First-principles data

rhombohedral As2S2Se (R3m, #160)
functional: r²SCAN+D3(BJ)
remark: doubtful
hole effective mass (harmonic mean over directions): 1.201 m₀

trigonal scandium indium lead chloride ScInPbCl6 (P312, #149)
functional: DFT (r2SCAN)
hole effective mass (harmonic mean over directions): 1.679 m₀

foordite tin niobate
functional: DFT (PBEsol)
hole effective mass (harmonic mean over directions): 0.885 m₀

tetragonal AuCs5O2Se (P4/mmm, #123)
functional: DFT (PBEsol)
remark: doubtful
hole effective mass (harmonic mean over directions): 1.656 m₀

chalcopyrite copper gallium sulfide (I-42d, #122)
functional: DFT-LDA
hole effective mass (harmonic mean over directions): 0.389 m₀
observed: hole mass 0.69 m_e (chalcopyrite)

trigonal C8Hf3Si5 (P3m1, #156)
functional: MGGAC
hole effective mass (harmonic mean over directions): 1.106 m₀

tetragonal cadmium mercury zinc telluride Cd2HgZn2Te5 (I-4m2, #119)
functional: AM05
hole effective mass (harmonic mean over directions): 0.121 m₀

Mg3Nb2Se8 (C2/m)
functional: DFT (PBEsol)
hole effective mass (harmonic mean over directions): 0.827 m₀